DFT results

With HISS, we obtain for H_i close to the Ge(111)–GeO$_{2}$ boundary (1.2 Å into the amorphous GeO2 from interface 1, bonded to 1 O at charge +1, bonded to 1 O at charge -1) (remark: one site in one model; a metastable level in HSE06; the H stays a proton, with its electrons on the stack's own atoms; the same calculation in HSE06 missed its lab check) a transition level above valence band of Ge (+1/0) of 0.84 eV and a transition level above valence band of Ge (0/-1) of 0.75 eV.